Simulation summary

Within r²SCAN+rVV10, the reaction N-H* + Ti(C5Me5)(OMe)3 → N-Ti(C5Me5)(OMe)2* + MeOH (first ligand exchange) on β-Si3N4(0001) with 6.0 NH2 and 6.0 NH per nm² (1.50 nm² cell) is found to have a vacuum-referenced highest occupied level of the unreacted slab of -4.24 eV, an E_LUMO of the slab vs. vacuum (before the step) of -0.54 eV, an outward dipole moment of the cell at the transition state relative to the unreacted surface of 0.14 e Å and a Hirshfeld charge Q_Hirsh (reacting N, TS) of -0.37 e.
the vapor-phase ligand metathesis of NbI5 with SiH2Cl2 giving NbHI4 and SiHCl2I was studied in transition-state theory with Eckart tunneling on PBE0-D3(BJ)//ωB97X-D3(BJ) (remark: not checked against measurements), where its log10 of the high-pressure-limit rate constant (cm³ molecule⁻¹ s⁻¹) at 100 °C equals -22.8, its log10 of the high-pressure-limit rate constant (cm³ molecule⁻¹ s⁻¹) at 200 °C equals -21.3, its log10 of the high-pressure-limit rate constant (cm³ molecule⁻¹ s⁻¹) at 300 °C equals -20.3 and its log10 of the high-pressure-limit rate constant (cm³ molecule⁻¹ s⁻¹) at 400 °C equals -19.6.
Within r2SCAN, a Sn-for-Mg substitution (Sn_Mg) in MgZn3Se4 (space group P-43m, #215) (ordered alloy) is found to have a d_min(Sn–Se), q = 0 of 2.84 Å and a magnitude of the Sn displacement from its lattice site for defect charge 0 of 0.04 Å.
Within HSE06, a Co-for-La substitution (Co_La) in hexagonal lanthanum oxide (space group P-3m1, #164) (M_tot = 4 μ_B at q = 0, M_tot = 3 μ_B at q = -1) is found to have an ε(0/-) − Ev of 2.10 eV and an Ec − ε(0/-) of 3.14 eV.
Within ωB97M-V//ωB97X-D3(BJ), gaseous P(OH)(OiPr)2 (name: hydroxydiisopropoxyphosphine) is found to have an energy change of the cation on relaxation from the neutral geometry of -1.13 eV.
Within LDA on r²SCAN+rVV10 geometries, (001)-oriented polar orthorhombic Hf0.5Zr0.5O2 (space group Pca2_1) between short-circuited (110)-oriented molybdenum electrodes (thickness: 8 cation planes, alloy: ordered, electrodes: bcc Mo strained to the film, model: abrupt, single-domain, P reference: cubic fluorite, top interface: 100% Sc on the outermost cation sites and 1/2 O removed per site, P direction: top to bottom) (remark: not checked against measurements) is found to have a change in conduction band offset at the top electrode relative to the stoichiometric interface of 0.90 eV.
Within HSE06, interstitial H in amorphous In-Sn-Zn oxide (In:Sn:Zn = 4:1:1) (150-atom sample no. 5) (remark: a learned potential made the glass; the activation energy is too high, to judge by measurements on In-Ga-Zn oxides) is found to have a migration energy for long-range transport measured from the global-minimum site, charge state +1 of 1.42 eV.
rock-salt CaO with 4 Sr for Ca in 16 formula units (one quasi-random cell, stress-free, space group Fmm2, pseudocubic axes a ≤ b ≤ c, single domain at 0 K and fixed strain) was studied in PBEsol (remark: the same calculation in r2SCAN+rVV10 missed its lab check), where its mean static relative permittivity equals 18.6, its static dielectric constant along a equals 18.5, its zero-frequency dielectric constant for E ∥ b equals 18.5 and its static dielectric tensor component εcc equals 19.0.
Within HSE06 ΔSCF on r²SCAN+rVV10 geometries, a C atom (in C2HF3O2; bonded to 2 O and C, and to C of the surface) of reacted CF3COOH (turned into C3H4F3O2 (with CH3 from the slab, on Si)) on amorphous SiO2 with 2.1 OSiMe3 and 2.1 OH per nm² (coverage 0.69 per nm²) (remark: its lab check passed, but had no case like this; one small patch, and a learned potential made the glass; the surface is metastable, as it has a lower form; other products may be lower) is found to have a C 1s BE (vs. E_vac of the adsorbate-free surface, one-point calibration to experiment) of 293.62 eV.
Within r²SCAN+rVV10, a surface Si atom (bonded to H and 3 Si; 1.5 Å below the adsorbate-free surface's top heavy atom) beside reacted SiH3(NMe2) (split into C2H8FNSi (with F from the slab, with no bond to the surface) and H (on Si)) on F-covered Si(100)-p(2×1) with all dimers doubly occupied (one F per dimer Si) (surface coverage 0.85 nm⁻²) (remark: other products may be lower) is found to have a d_Si-H of 1.49 Å, a smallest bond length d(Si–Si) of 2.35 Å and a longest Si–Si bond of 2.41 Å.
Within PBEsol, C diffusion in the Σ9 symmetric tilt grain boundary of fcc Rh with (114) boundary plane and [1-10] tilt axis (remark: the same calculation in r2SCAN missed its lab check) is found to have a segregation energy, E_seg, with respect to the most stable bulk site in Rh (negative for attraction) of -0.55 eV.
Within rev-vdW-DF2, SiH2CH3 adsorbed on Cl-precovered (9.5 nm⁻²) Si-terminated NiSi2(111) (lateral cell area: 1.15 nm²) (remark: the surface itself rearranges; the layer rearranges into a higher form than its reference, and a lower one may exist) is found to have a nearest-neighbor distance from adsorbate Si to surface Si of 2.43 Å, a C–H bond length in the adsorbate of 1.10 Å, a C–Si bond length in the adsorbate of 1.87 Å and a largest Si-H bond length inside the adsorbate of 1.49 Å.
An O atom (bonded to 3 Zn; 3.52 Å from the defect) at an O vacancy holding two H (charge +2; as one H on metal and a hydroxyl; the missing O was bonded to 4 Zn; nearest metals Zn at 1.9 Å, Zn at 1.9 Å, Zn at 2.3 Å, Zn at 2.9 Å and Zn at 3.1 Å) in amorphous gallium-zinc oxide (1:5 Ga:Zn) was studied in r2SCAN (remark: not checked against measurements; a learned potential made the glass; without the cell's charged background, about 0.2 eV higher per unit of positive charge; with the core hole its sign may differ), where its O 1s XPS binding energy shift (initial-state approximation) referenced to the mean of all O sites in the defect-free film equals -0.12 eV and its initial-state O 1s core-level shift (CLS) from the same atom's binding energy in the pristine structure equals 0.36 eV.
An O atom (neighbours In at 2.07 Å (which has 4 O), Ga at 2.11 Å (6 O), In at 2.17 Å (6 O), In at 2.21 Å (5 O)) in amorphous indium-gallium oxide (3:1 In:Ga) (quenched structure 7, no defects, broadening of 1 eV, energy axis shifted so the ZnO peak matches experiment) was studied in r²SCAN with a full core hole (remark: not checked against measurements; a learned potential made the glass), where its O K-edge XANES peak height (absolute cross section, peak 1 of 4) equals 0.93 Mb, its maximum cross-section σ_max of O K-edge absorption peak 2 of 4 equals 0.89 Mb, its maximum cross-section of the 3rd of 4 peaks in the O K-edge absorption spectrum equals 0.74 Mb and its maximum cross-section of the 4th of 4 peaks in the O K-edge absorption spectrum equals 0.37 Mb.
Within PW6B95-D3(BJ)//ωB97X-D3(BJ), the product complex of the gas-phase ligand exchange Ir(CH2CHCHCH2)Cp + Al(CH3)3 → Ir(CH2CHCHCH2)(CH3) + Al(CH3)2Cp (S = 0) (remark: not checked against measurements) is found to have a H − H(separated reactants) at 298 K of 22.2 kJ/mol.
C on B's site next to a vacancy of N in h-BN (space group P63/mmc) (at the measured lattice, charge -1, spin 1/2, about C1 symmetry, nucleus: C with 2 B at 1.55 to 1.71 Å and 1 N at 1.60 Å, part of the defect and with the most spin) was studied in HSE06 (remark: this charge is never the stable one), where its isotropic ¹³C hyperfine coupling constant equals 78.2 MHz, its anisotropic ¹³C HFC A_aniso (A∥ = A_iso + 2A_aniso) equals 58.7 MHz, its net unpaired spin inside the atomic Voronoi polyhedron equals 0.628 electrons, its spin-up minus spin-down s occupation in the atom's PAW sphere equals 0.022 electrons and its local p-channel spin population (PAW-sphere projection) equals 0.319 electrons.
the reaction Si3H8* → SiH3SiH2* + SiH3* on Si-terminated NbSi2(10-12) precovered with 16.9 Nb per nm² (1.53 nm² cell) was studied in RPBE//rev-vdW-DF2 (remark: the surface itself rearranges; the layer rearranges into a lower form than its reference; an adsorbed state may be short-lived; the layer is metastable; only an estimate, as no saddle converged; a reactant or product has no intact minimum), where its reverse activation barrier from the separately adsorbed products equals 2.44 eV.
Within r²SCAN+rVV10, an In atom (in C2H6In; bonded to 2 C, and to 2 O of the surface) of the adsorbed product of the step O-H* + InMe3 → O-InMe2* + CH4 on GaN(0001), with OH on three in four of the top Ga atoms and H2O on the rest (coverage 0.95 per nm²) (remark: the slab has an unscreened polarization field; the surface is metastable, as it has a lower form; the product may have lower forms) is found to have a shortest In-C bond distance of 2.16 Å, a longest In–C bond length of 2.19 Å, a shortest In–O bond length to the surface of 2.19 Å, an In-O bond length to surface (max) of 2.23 Å and a height h above the top non-H atom of the adsorbate-free slab of 1.5 Å.
Within G0W0@ωB97X-D3(BJ)//ωB97X-D3(BJ), gaseous Pb(OH)2 (name: dihydroxolead) (remark: not checked against measurements) is found to have an electron binding energy of occupied level 2, numbered downward from the highest with degenerate levels taken together of 10.5 eV, an electron binding energy of occupied level 3, numbered downward from the highest with degenerate levels taken together of 11.2 eV, an electron binding energy of occupied level 4, numbered downward from the highest with degenerate levels taken together of 13.6 eV, an electron binding energy of occupied level 5, numbered downward from the highest with degenerate levels taken together of 15.3 eV, an electron binding energy of occupied level 6, numbered downward from the highest with degenerate levels taken together of 17.2 eV and an electron binding energy of occupied level 7, numbered downward from the highest with degenerate levels taken together of 29.2 eV.
Within HISS, oxygen-vacancy–nitrogen complex near the interface of an amorphous ZrO2 film on amorphous SiO2 (1.2 Å from interface 1 on the amorphous ZrO2 side) (remark: one site in one model; the defect moves or rebonds away from this site; a lower structure may be missing; includes a wider rearrangement of the stack; not checked against measurements) is found to have a binding energy of N relative to a free N atom (positive if bound), charge state +2 before and after binding of 1.27 eV.
a single Zn adatom on bare monoclinic HfO2(-111) was studied in transition-state theory on rev-vdW-DF2 with r²SCAN+rVV10's prefactor (remark: the same calculation in r2SCAN+rVV10 missed its lab check on barriers; the search for paths was incomplete), where its per-path rate constant for hopping in the lowest-barrier direction at 25 °C equals 7e+11 s⁻¹.
interstitial O near the interface of SiO2 on the polar faces of Al0.25Ga0.75N (0.5 Å into the amorphous SiO2 from interface 2, the N face, (000-1), of Al0.25Ga0.75N against SiO2, bonded to 1 Ga + 1 Si at charge +2, bonded to 1 Ga + 1 Si at charge -2) was studied in r2SCAN (remark: one site in one model; the defect moves or rebonds away from this site; its depth differs with its charge; the same calculation in HSE06 missed its lab check), where its spacing of the (q/q−1) and (q+1/q) charge transition levels, U_eff = ε(q/q−1) − ε(q+1/q), at q = 0 equals 2.46 eV.
Zr replacing one Si atom in the outermost atomic layer of the Si-terminated (112) surface of tetragonal WSi2 was studied in BEEF-vdW on rescaled rev-vdW-DF2 geometries (remark: the same calculation in rev-vdW-DF2 missed its lab check on pure metals), where its E_f(Zr_Si) with respect to solid Zr and Si equals -0.37 eV and its segregation energy relative to the equivalent site 4.4 Å below the surface (negative if this site is favored) equals -1.83 eV.
The reaction SiH2(NEt2)2 → SiH2(NEt2)* + NEt2* (dissociative adsorption) on wurtzite-structured ZnO(10-10) with no adsorbates (lateral cell area of 1.34 nm²) was studied in transition-state theory on r²SCAN+rVV10 (remark: this method missed its lab check on barriers; a higher saddle may lie on the way; crowded by its periodic images; the saddle may be that of another motion), where its common logarithm of the rate constant in s⁻¹ for the adsorbed reactant to cross the barrier at 100 °C equals -1.0, its common logarithm of the rate constant in s⁻¹ for the adsorbed reactant to cross the barrier at 200 °C equals 2.0, its common logarithm of the rate constant in s⁻¹ for the adsorbed reactant to cross the barrier at 300 °C equals 4.0 and its common logarithm of the rate constant in s⁻¹ for the adsorbed reactant to cross the barrier at 400 °C equals 5.3.